First-principles data

Crystal	Space group	System	Functional	Remark	Result
Ni2Al3	No. 164	no deviation from stoichiometry	PBEsol + transition-state theory with r2SCAN vibrations	the same calculation in r2SCAN missed its lab check on diffusion in compounds; leaves out a mechanism that could be faster; a lower path may exist	local Arrhenius slope −kB ∂ln D/∂(1/T) at 300 °C for net-transport, non-tracer D of whole formula units within the basal plane 3.21 eV; base-10 logarithm of the in-plane (basal) formula-unit diffusion coefficient for net, non-tracer transport, in cm²/s, at 100 °C -44.9; base-10 logarithm of the in-plane (basal) formula-unit diffusion coefficient for net, non-tracer transport, in cm²/s, at 300 °C -29.7; base-10 logarithm of the in-plane (basal) formula-unit diffusion coefficient for net, non-tracer transport, in cm²/s, at 400 °C -25.5
baddeleyite-type hafnium oxide	-	Sc replacing Hf adjacent to a H interstitial, net magnetization 1 μB (q = -1), 0 μB (q = -2)	r²SCAN	one charge is never the lowest (negative U); the pair isn't bound at some charges; one vibration describes it poorly; the host also self-traps holes; from an extrapolated curve; such barriers missed their lab check, and real ones can be far lower	Marcus barrier for valence-band hole capture by the -2 charge state 0.00 eV
sphalerite-type GaN with Sr and Sn occupying 25% and 25% of the cation sublattice, respectively	-	stress-free, Ga24Sr12Sn12N48 SQS supercell, one configuration	GGA-PBEsol	not checked against measurements	a-axis lattice constant 4.867 Å
clean Rh(111) surface	-	C atom (in C8H10O2Ru; bonded to 3 C and Ru; one of 2 alike) of the adsorbed product of the step Ru(dmbd)(CO)3 → Ru(dmbd)(CO)2* + CO* (dmbd = 2,3-dimethylbutadiene), adsorbed at a surface density of 1.01 × 10¹⁴ per cm²	PBEsol ΔSCF on r2SCAN+rVV10 geometries	not checked against measurements; the product may have lower forms; a charge-transfer final state, so the main line may lie higher	core-level C 1s binding-energy shift (relative to C bonded to 3 C and Ru in gaseous Ru(dmbd)(CO)3, after adding the adsorbate-free surface's work function) -1.33 eV